First-principles data

LDA on r2SCAN+rVV10 geometries gives a free-standing (100) film of 4 cation layers cut from polar orthorhombic (Pca21) ZrO2 (polar axis c, with 2 H2O taken up on each face per 26 Å² cell) (remark: not checked against measurements; sensitive to the arrangement of H) a magnitude of the vacuum-level offset between the two faces of 0.00 eV.
B2GP-PLYP-D3(BJ)//ωB97X-D3(BJ) gives the TiF₃(C₂H₄)⁺ + F + 2e⁻ channel in electron ionization of gaseous TiF₄(C₂H₄) (remark: not checked against measurements) a thermochemical reaction threshold ΔE(0 K) of 13.04 eV.
HISS predicts that an O vacancy near the interface of amorphous Al2O3 on amorphous InGa3Zn2O8 (2.3 Å into the amorphous InGa3Zn2O8 from interface 2, total charge +2, reaction: H in the O vacancy + H on a nearby anion → the vacancy + H2) (remark: one path at one site in one model; the H2 is bound to the site; may include a change elsewhere in the stack; the end is hardly a minimum; more than one step, with one saddle converged; not checked against measurements) has a backward barrier of 0.02 eV.
DFT (PBEsol) gives silicon-doped wurtzite Al₀.₇₅Sc₀.₂₅N (6.25% of the cation sites) with 2.08% compensating cation vacancies ((0001) film at +3% biaxial strain, one quasi-random Al32Sc12Si3N48 cell) (remark: not checked against measurements) a low-frequency dielectric constant for E ⊥ c, clamped cell of 10.34 and an εzz (static, z ∥ c) at constant strain of 17.14.
HSE06 hybrid DFT predicts that the Al-Cr pair (Al_{Si}–Crᵢ) in elemental silicon (charge +1, spin 2, about Cs symmetry, nucleus: Al with 4 Si at 2.36 to 2.55 Å and 1 Cr at 2.48 Å, part of the defect, 2.48 Å from the atom with the most spin) has a ²⁷Al quadrupolar coupling constant of -17.0 MHz, an asymmetry parameter η of 0.73, an atomic spin population (Voronoi partitioning) of -0.017 electrons, a spin-up minus spin-down s occupation in the atom's PAW sphere of -0.005 electrons, a site-projected net spin of p character (PAW sphere) of -0.016 electrons and a d-orbital spin population in the atom's PAW sphere of 0.003 electrons.
r2SCAN+rVV10 predicts that one Xe atom in porous organosilicate glass (SiCOH) with two methyl groups to three Si (modelled as Si27C18O45H54) (at one cell's lowest site, centred 3.01 Å from the nearest atom of the undisturbed glass, closest contact Xe to H 3.25 Å, at rest) (remark: the glass is a bond-switching model) has a Bader charge on Xe of 0.02 e, a maximum host-atom displacement of 0.32 Å and a ΔE_strain of the amorphous host of 0.01 eV.
HSE06 on r2SCAN+rVV10 geometries gives Ca-doped brookite TiO₂ (1 Ca on Ti sites and 1 oxygen vacancy per 16 f.u.) (lowest arrangement found, stress-free) (remark: the same calculation in r2SCAN+rVV10 missed its lab check; the rutile cell can't hold a distortion that may lower it; these methods wrongly put other TiO2 phases below rutile; the brookite cell's phonons weren't tested) an energy difference ΔE relative to the rutile structure of -72.4 meV per formula unit.
r2SCAN+rVV10 predicts that a single Ru adatom on one layer of pseudomorphic Zn on Cu(100) (remark: the adatom is metastable, as it's lower once it enters or rearranges the surface; the adatom is partly embedded, or the surface buckles under it; probably depends on the cell's size; functionals disagree on its spin; the added element's arrangement is assumed) has an energy change on exchange with a surface atom of -1.052 eV.
harmonic transition-state theory on r2SCAN+rVV10//rev-vdW-DF2 predicts that the conversion of adsorbed AlCl₃ and adsorbed ScI₃ into adsorbed AlCl₃I and adsorbed ScI₂ on Al/Sc-terminated Al₃Sc(111) (remark: the same calculation in rev-vdW-DF2 missed its lab check on barriers; only an estimate, as no saddle converged; further bonds break past the saddle) has a log10 of the forward rate coefficient in s⁻¹ per surface site at 200 °C, for unit coverages of the reactants of -1.6, a log10 of the forward rate coefficient in s⁻¹ per surface site at 300 °C, for unit coverages of the reactants of 1.0, a log10 of the forward rate coefficient in s⁻¹ per surface site at 400 °C, for unit coverages of the reactants of 2.8 and a log10 of the site-normalized backward rate constant in s⁻¹ at unit coverages, 300 °C of 13.1.
r2SCAN+rVV10//rev-vdW-DF2 predicts that PO adsorbed on Si-terminated CoSi2(111) (remark: the same calculation in rev-vdW-DF2 missed its lab check) has a formation energy referenced to gas-phase H₂O, PH₃ and H₂ of -1.26 eV.
r2SCAN+rVV10//rev-vdW-DF2 gives NH₂ on a NiSi(010) surface terminated by both Ni and Si atoms (indexed with b < a < c) (remark: the same calculation in rev-vdW-DF2 missed its lab check) a ΔEf [NH₃(g)/H₂(g) reference] of -1.10 eV.
PBE0-D3(BJ)//ωB97X-D3(BJ) predicts that the gas-phase dissociative ionization e⁻ + NHF2 → NF2⁺ + H + 2 e⁻ (remark: not checked against measurements) has a thermochemical reaction threshold ΔE(0 K) of 14.62 eV.
ωB97X-D3(BJ) gives gaseous CF3CH2CF3⁻ (doublet, rearranged, anion of: 1,1,1,3,3,3-hexafluoropropane) (remark: the ion is at best metastable) a d_min(C–F) of 1.359 Å, a shortest C-C distance of 1.443 Å and a d_min(C–H) of 1.095 Å.
rev-vdW-DF2 gives an ordered monolayer of the amine C6H7N (R-NH2 → RNH2*, R = phenyl) on clean (101) facet of anatase-phase TiO₂ (5.17 molecules per nm², 2 per cell) (remark: this kind of calculation missed its lab check; such tilts were far too large) an average chain tilt angle with respect to the surface normal of 26 °.
PBE0-D3(BJ)/SMD//B3LYP-D4 with 12 explicit outer waters gives the aqueous-phase conversion of [Zn(C₂H₄NO₂)(H₂O)₄]⁺ to [Zn(C₂H₄NO₂)(OH)(H₂O)₃] with release of H⁺ (ligand, in any protonation state: glycinate) (remark: the same calculation in ωB97M-V/SMD missed its lab check; the method's mean absolute error on like measurements is 2.2 log units) a dissociation constant (pKa, 25 °C) of 8.3.
r2SCAN meta-GGA predicts that a free-standing 0.22 nm thick (0001) film of osmium [P6₃/mmc] (1 atomic layer) (remark: the relaxation wasn't fully converged; magnetic here, unlike the bulk, perhaps spuriously; functionals differ widely on its moments; a lower magnetic state may have been missed) has a largest atomic moment, m_max of 1.54 Bohr magnetons and a sum of local magnetic moments per 1-atom cell of 1.54 Bohr magnetons.
r2SCAN+rVV10 gives an isolated H₂O molecule on unsupported graphene with a V10 pore (two fused hexagons removed) terminated by 8 H atoms, one per edge atom (at the transition state for passing through) a 7th highest harmonic vibrational frequency of the guest with the sheet fixed of 125 cm⁻¹.
r2SCAN+rVV10 gives dicarbonyl(methylcyclopentadienyl)(nitrosyl)molybdenum adsorbed on a full inhibitor layer of acetylacetone (enol) (bound by Hacac → C5H7O2* + ½ H2; 2.7 per nm²), less one molecule per cell, on W (110), bare (1.48 nm² cell) (remark: the adsorbed molecule has taken so much charge that it has all but reacted) a nearest-neighbor distance from the molecule's C to surface W of 2.18 Å, a nearest-neighbor distance from the molecule's N to surface W of 2.09 Å, a nearest-neighbor distance from the molecule's O to surface W of 1.97 Å, a precursor Mo height relative to the top of the undisturbed layer (highest heavy atom) of -0.9 Å and a Q_Bader(adsorbate) of -3.30 e.
LAK on r2SCAN geometries predicts that a Ga atom (bonded to 4 O; 3.80 Å from the defect) at interstitial H (charge +1; as a hydroxyl; nearest metals Ga at 2.4 Å, Ga at 2.4 Å, Ga at 2.9 Å, Ga at 3.1 Å and Ga at 3.7 Å) in amorphous Ga-Zn oxide (Ga:Zn = 1:1) (remark: such values missed their lab check; a learned potential made the glass) has a C_Q (e²qQ/h) of ⁷¹Ga of 11.9 MHz.
r2SCAN ΔSCF on r2SCAN+rVV10 geometries gives a surface S atom (bonded to H and Zn, and to Hf of the adsorbate; accepting an H bond from S, donating an H bond to S; level with the adsorbate-free surface's top heavy atom) beside the adsorbed product of the step S-H* + Hf(NMe2)4 → S-Hf(NMe2)3* + HNMe2 on zinc-blende ZnS(110), with one H2S for each top Zn, a third of them split into SH and H (coverage 0.82 per nm²) (remark: its lab check passed, but had no case like this; the surface is metastable, as it has a lower form; the product may have lower forms) a S 2p3/2 binding energy (referenced to the vacuum level of the adsorbate-free surface, calibrated to one measured line) of 166.64 eV, a S 2p3/2 BE shift from the substrate signal of 0.27 eV, an initial-state component of the S 2p3/2 binding energy shift with respect to the substrate line of -0.26 eV and a final-state contribution to the S 2p3/2 core-level shift relative to the substrate peak of 0.53 eV.
HSE06 at r2SCAN's lattice gives C on O's site next to Mg on Si's site in α-quartz SiO2 [P3221] (charge +1, C1 symmetry) a shortest defect bond length d_C-O from a single-k-point calculation in the 72-site supercell of 1.343 Å.
DFT-LDA gives the polar Pca2₁ phase of HfO₂ with 6.25 cat.% Al and 6.25 cat.% Ta ((001) film at 0% biaxial strain, one quasi-random Hf28Al2Ta2O64 cell, single domain, axis 1 the long one and 3 along the polarization as counted from fluorite) (remark: not checked against measurements) a d33,f (clamped film, out-of-plane) of -3.83 pm/V.
r2SCAN+rVV10 gives MoO2Cl2 adsorbed on hydroxylated monoclinic HfO₂(1̄11) slab with a terminal OH density of 2.3 nm⁻² and a bridging OH density of 2.3 nm⁻² (1.31 nm² cell) (remark: not checked against measurements) an adsorption energy for molecular (undissociated) adsorption, negative if favorable of -2.40 eV.
optB88-vdW//rev-vdW-DF2 predicts that *CHCOH → *CCOH + *H over Ru(0001) (remark: the same calculation in rev-vdW-DF2 missed its lab check) has an activation energy from the adsorbed reactant of 0.80 eV and a TS energy vs. gas-phase reactant of -2.68 eV.
HSE06 on r2SCAN geometries predicts that a Ga atom (bonded to 4 O at 1.83 to 1.86 Å) (the 2nd highest in coupling of 3 such) in amorphous ternary oxide containing indium and gallium in a mole ratio of 1 to 5 (defect-free, quenched sample 2) (remark: such values missed their lab check; a learned potential made the glass) has a C_Q (e²qQ/h) of ⁷¹Ga of 9.5 MHz.
r2SCAN meta-GGA predicts that a S-for-O substitution in indium gallium zinc oxide [P2/m] (with its cations ordered, on the O site with 2 Ga + 2 Zn neighbours at a mean 2.03 Å, net spin 1 μB at charge +1 and 0 μB at charge 0, in a metastable form at charge 0) (remark: one charge is never the lowest (negative U); such energies were too low in their lab check) has a vertical luminescence energy for conduction-band electron capture, initial defect charge +1 of 1.02 eV and a vertical valence-band-to-defect transition energy, initial charge +1 of 0.77 eV.
transition-state theory on r2SCAN-D4//PBE0-D3(BJ) gives the gas-phase reaction ZnEt2 + H2S → ZnEt(SH) + C2H6 (remark: not checked against measurements; the barrier from the reactants' complex may be much higher) a log10 of the rate per molecule in s⁻¹ at a co-reactant partial pressure of 100 Pa and 200 °C of -2.8, a log10 of the rate per molecule in s⁻¹ at a co-reactant partial pressure of 100 Pa and 300 °C of -1.9 and a log10 of the rate per molecule in s⁻¹ at a co-reactant partial pressure of 100 Pa and 400 °C of -1.2.
scalar-relativistic ωB97M-V predicts that an isolated Be⁰–Nb⁰ atom pair (lowest electronic state found, head-on collision, by centre-of-mass energy) (remark: not checked against measurements) has a minimum approach distance at an energy of 1000 eV of 0.3512 Å and a minimum approach distance at an energy of 3000 eV of 0.2084 Å.
HSE06 ΔSCF on r2SCAN geometries gives the metal atom (of those within 4 Å) whose 1s level changes most at an O vacancy (charge +2) in amorphous In-Ga-Zn oxide (In:Ga:Zn = 10:1:1) (remark: not checked against measurements; a learned potential made the glass; some sites aren't minima in HSE06; some sites include a lasting rearrangement of the glass) a 1-standard-deviation spread of the In 3d XPS chemical shift over the 16 sites at which that atom is indium of 0.27 eV.
PBEsol ΔSCF on HSE06 geometries gives an O atom (bonded to 2 Si at 1.61 Å with an angle of 132°; 2.6 Å into the amorphous SiO2 from the Si/SiO2 interface at the channel's lower face) in a stack of HfO₂ on Si(110) with an interfacial SiO₂ layer (remark: atoms' shifts narrowly missed their lab check; one small model of the interface) an O 1s core-level shift (CLS) from the average BE inside the amorphous SiO₂ covering the channel's upper face of -0.12 eV, an initial-state contribution to the O 1s core-level shift relative to the mean line position inside the amorphous SiO₂ on the upper face of the channel of -0.24 eV and a final-state contribution to the O 1s core-level shift relative to the mean line inside the amorphous SiO₂ on the upper face of the channel of 0.12 eV.
DFT-LDA gives HfO₂:Mn (Pca2₁, 3.12% cation-site substitution, 1.56% of O sites vacant for charge balance) (stress-free, one quasi-random Hf31MnO63 cell, uniform polarization reversal with the polar and spacer layers swapping roles) (remark: not checked against measurements) a reaction energy of polarization switching, E_final − E_initial, without dopant rearrangement of 18.2 meV per formula unit and a spontaneous polarisation along c, taken as half the switched charge of 54.1 μC/cm².
rev-vdW-DF2 predicts that F at a subsurface interstitial site of Si-terminated Mo₃Si(110) (1.5 F atoms/nm², most stable site 2.15 to 4.3 Å deep) has a F vibrational frequency (lowest of three modes, frozen lattice) of 333 cm⁻¹, a F vibrational frequency (second highest of three modes, frozen lattice) of 369 cm⁻¹ and a wavenumber ν̃ of the highest of three localised fluorine vibrations in a static lattice of 494 cm⁻¹.